With r2SCAN meta-GGA, we obtain for RhAg<sub>7</sub> (#225) a DOS within ~0.4 eV of E<sub>F</sub> of 0.400 states/eV per atom. Calculations on the point defect Bi<sub>Sn</sub> (site 2 of 3) in La<sub>2</sub>PdCu<sub>3</sub>Sn<sub>4</sub> (#21) (1 in 12) with HSE06 hybrid DFT yield a DOS within ~0.4 eV of E<sub>F</sub> of 0.345 states/eV per atom. Calculations on a neutral Co-on-Ta antisite in TaCoSi (Pnma) (24-atom cell) with DFT (PBEsol) yield a DOS within ~0.4 eV of E<sub>F</sub> of 0.622 states/eV per atom, a spin polarization near the Fermi level of -2.12 %, a net spin magnetisation per cell of 1.512 μ_B and a maximum local spin moment of 0.979 μ_B. With HSE06 hybrid DFT, we obtain for the point defect Va<sub>Al</sub><sup>0</sup> in TiMo<sub>2</sub>Al<sub>2</sub> (#127) (30-atom cell) a DOS within ~0.4 eV of E<sub>F</sub> of 0.290 states/eV per atom. Calculations on the point defect W<sub>Hf</sub> in HfTiMoSi<sub>6</sub> (#3) (1 in 4) with DFT (PBEsol) yield a DOS within ~0.4 eV of E<sub>F</sub> of 0.300 states/eV per atom. Calculations on the point defect Va<sub>Zn</sub><sup>0</sup> (site 2 of 3) in Ba<sub>2</sub>Au<sub>3</sub>Zn<sub>4</sub>Ge (#115) (30-atom cell) with DFT (PBEsol) yield a DOS within ~0.4 eV of E<sub>F</sub> of 0.461 states/eV per atom. Calculations on the point defect Al<sub>Sn</sub> (4-fold site) in Pt<sub>2</sub>AgSn<sub>4</sub> (#166) (1 in 16) with HSE06 hybrid DFT yield a DOS within ~0.4 eV of E<sub>F</sub> of 0.295 states/eV per atom. Calculations on the point defect In<sub>Si</sub> in VCrIrSi (#216) (25% In) with r2SCAN meta-GGA yield a DOS within ~0.4 eV of E<sub>F</sub> of 0.523 states/eV per atom.